Calculated properties

- reaction Al(N(CH3)2)(Cp)* → Al(Cp)* + N(CH3)2* on Al/Cu-terminated η2-CuAl(001) (axes b < c < a): harmonic transition-state theory on r²SCAN+rVV10//rev-vdW-DF2 (remark: the same calculation in rev-vdW-DF2 missed its lab check on barriers; no saddle was found on the path) log10(k_f/s⁻¹) at 200 °C 5.2, log10(k_f/s⁻¹) at 300 °C 6.8, log10(k_f/s⁻¹) at 400 °C 8.0, log10(k_rev/s⁻¹) at 300 °C, per site at unit coverages 13.1
- conversion of adsorbed N2O to adsorbed N2 plus adsorbed oxygen on Ru(0001) covered beforehand by 0.6 p-cymene per nm², 1.59 nm² cell, cymene: p-cymene: harmonic transition-state theory on optB88-vdW//rev-vdW-DF2 (remark: the same calculation in rev-vdW-DF2 missed its lab check on clean surfaces' barriers) log10(k_f/s⁻¹) at 200 °C 11.7, log10(k_f/s⁻¹) at 300 °C 11.9, log10(k_f/s⁻¹) at 400 °C 12.0, log10(k_rev/s⁻¹) at 300 °C, per site at unit coverages -14.6
- loss of one Br atom from adsorbed SiH2Br2 to the surface, forming SiH2Br* and Br*, on Si-terminated Mo5Si3(110): harmonic transition-state theory on optB88-vdW//rev-vdW-DF2 (remark: the same calculation in rev-vdW-DF2 missed its lab check on barriers; it probably has a faster way to split) log10(k_f/s⁻¹) at 200 °C 5.8, log10(k_f/s⁻¹) at 300 °C 7.0, log10(k_f/s⁻¹) at 400 °C 7.9, log10(k_rev/s⁻¹) at 300 °C, per site at unit coverages -2.7, base-10 logarithm of the reactive sticking coefficient at 300 °C 0.0
- CH2C(ads) → CHC(ads) + H(ads) on NiSi(010) (Ni/Si termination, b < a < c): harmonic transition-state theory on rev-vdW-DF2 (remark: this method missed its lab check on barriers) log10(k_f/s⁻¹) at 200 °C -0.2, log10(k_f/s⁻¹) at 300 °C 2.2, log10(k_f/s⁻¹) at 400 °C 3.8, log10(k_rev/s⁻¹) at 300 °C, per site at unit coverages 6.9
- HI* → H* + I* on CO-precovered Ir(111) (7.8 CO/nm²), 1.03 nm² cell: harmonic transition-state theory on r²SCAN+rVV10//rev-vdW-DF2 (remark: the same calculation in rev-vdW-DF2 missed its lab check on clean surfaces' barriers; the layer rearranges into a higher form than its reference, and a lower one may exist; an adsorbed state may be short-lived; the saddle is mainly another motion than the bond's breaking) log10(k_f/s⁻¹) at 200 °C 12.4, log10(k_f/s⁻¹) at 300 °C 12.5, log10(k_f/s⁻¹) at 400 °C 12.5
- step NH3* + O* → NH2* + OH* on NiAl(100) with Al termination: harmonic transition-state theory on r²SCAN+rVV10//rev-vdW-DF2 (remark: the same calculation in rev-vdW-DF2 missed its lab check on barriers; a lower minimum lies just before the saddle) log10 of the forward rate constant in s⁻¹ at 200 °C, per site at unit coverages 13.0, log10 of the forward rate constant in s⁻¹ at 300 °C, per site at unit coverages 13.1, log10 of the forward rate constant in s⁻¹ at 400 °C, per site at unit coverages 13.0
- reaction AlH3(N(CH3)3)* → AlH3* + N(CH3)3* on Rh(111) precovered with 1.9 acac per nm², 1.57 nm² cell, acac: acetylacetonate: harmonic transition-state theory on r²SCAN+rVV10//rev-vdW-DF2 (remark: the same calculation in rev-vdW-DF2 missed its lab check on clean surfaces' barriers; it may split as it lands; the barrier may be too high, as the path starts above the reactants' lowest state; only an estimate, as no saddle converged; the slab's lower magnetic state isn't used; may be too fast, as any rise to the separated fragments isn't counted) log10(k_f/s⁻¹) at 200 °C -11.2, log10(k_f/s⁻¹) at 300 °C -7.0, log10(k_f/s⁻¹) at 400 °C -4.0
- reaction AlH3(N(CH3)3)* → AlH3* + N(CH3)3* on Al/Rh-terminated RhAl(110) precovered with 3.0 PF3 per nm², 1.01 nm² cell: harmonic transition-state theory on RPBE//rev-vdW-DF2 (remark: no saddle, and the path may rise further; may be too fast, as any rise to the separated fragments isn't counted) log10(k_f/s⁻¹) at 200 °C 7.7, log10(k_f/s⁻¹) at 300 °C 9.0, log10(k_f/s⁻¹) at 400 °C 9.8, log10 of the reactive uptake coefficient at 300 °C, excluding site blocking by the layer 0.0
- elementary step AlCl* → Al* + Cl* on the Al-terminated (10-11) surface of Ni2Al3: harmonic transition-state theory on optB88-vdW//rev-vdW-DF2 (remark: the same calculation in rev-vdW-DF2 missed its lab check on barriers; the saddle has no imaginary mode on a rigid slab) log10(k_f/s⁻¹) at 200 °C 8.3, log10(k_f/s⁻¹) at 300 °C 9.0, log10(k_f/s⁻¹) at 400 °C 9.5, log10(k_rev/s⁻¹) at 300 °C, per site at unit coverages 6.6, base-10 logarithm of the reactive sticking coefficient at 300 °C 0.0
- RuF5* → RuF4* + F* on H-precovered, Al-terminated RuAl(100) (14.9 H/nm²), 1.07 nm² cell: harmonic transition-state theory on rev-vdW-DF2 (remark: this method missed its lab check on clean surfaces' barriers; the layer rearranges into a higher form than its reference, and a lower one may exist; may be too fast, as any rise to the separated fragments isn't counted) log10(k_f/s⁻¹) at 200 °C 6.5, log10(k_f/s⁻¹) at 300 °C 7.8, log10(k_f/s⁻¹) at 400 °C 8.7
- the reaction SiHCl3* → SiHCl2* + Cl* on Si-terminated C54-TiSi2(111) precovered with 3.9 (Cp) per nm², 1.82 nm² cell: harmonic transition-state theory on RPBE//rev-vdW-DF2 (remark: the layer has a lower arrangement that the search missed; the reactant is unbound in this method, so this means little) log10(k_f/s⁻¹) at 200 °C -21.3, log10(k_f/s⁻¹) at 300 °C -15.5, log10(k_f/s⁻¹) at 400 °C -11.5
- reaction AlH(N(CH3)2)* → Al(N(CH3)2)* + H* on Al/Cu-terminated θ-CuAl2(101): harmonic transition-state theory on optB88-vdW//rev-vdW-DF2 (remark: the same calculation in rev-vdW-DF2 missed its lab check on barriers) log10(k_f/s⁻¹) at 200 °C 5.4, log10(k_f/s⁻¹) at 300 °C 6.7, log10(k_f/s⁻¹) at 400 °C 7.7, log10(k_rev/s⁻¹) at 300 °C, per site at unit coverages 7.2